| Compound | Symmetry | Theory | Remark | Formation energy per atom [eV atom⁻¹] |
|---|---|---|---|---|
| hexagonal TiSnO₄ | #186 | GGA-PBEsol | - | -2.2 |
| Cu3In2AlO6 | C2/m | MACE-MPA-0+D3(BJ) (machine-learned potential) | - | -1.5 |
| Cd3ZnTe4 | Cm | revPBE+D3(BJ) | doubtful: it includes the strain energy of another functional's geometry | -0.3 |
| monoclinic Rb₂KF₃ | #15 | PBE+D3(BJ) | doubtful: it includes the strain energy of another functional's geometry | -2.8 |
| trigonal MoW₅C₃Si₃ | #157 | GGA-PBEsol | - | -0.1 |
| NbOI2 | C2 | MACE-MPA-0 (machine-learned potential) | doubtful: it includes the strain energy of another functional's geometry | -1.4 |
| CdHgTe2 | Cm | SevenNet-0+D3(BJ) (machine-learned potential) | - | -0.2 |
| trigonal YSc₃In₄Al₄N₁₂ | #156 | r²SCAN | - | -1.0 |